DFT results

1. rutile GeO2 [P4_2/mnm, tetragonal], manganese atom occupying a germanium lattice site (Mn_{Ge}), charge -1, spin 2, about D2h symmetry, nucleus: Ge with 6 O at 1.85 to 1.93 Å, 2.86 Å from the atom with the most spin, mean of 2 alike: DD-PBE0 on HSE06 geometries (remark: the isotropic part lacks core polarization) isotropic hyperfine coupling A_iso of the ⁷³Ge nucleus -3.91 MHz, anisotropic ⁷³Ge hyperfine coupling constant b (A∥ = a + 2b) -0.17 MHz
2. Ge-I, substitutional silver atom (Ag_{Ge}), at the measured lattice, charge -2, spin 1/2, about Cs symmetry, nucleus: Ge with 4 Ge at 2.44 to 2.45 Å, 3.99 Å from the atom with the most spin, mean of 3 alike: HSE06 (remark: probably depends on the cell's size; sensitive to the k-mesh; the isotropic part lacks core polarization) isotropic hyperfine coupling A_iso of the ⁷³Ge nucleus -6.79 MHz, anisotropic ⁷³Ge hyperfine coupling constant b (A∥ = a + 2b) -1.24 MHz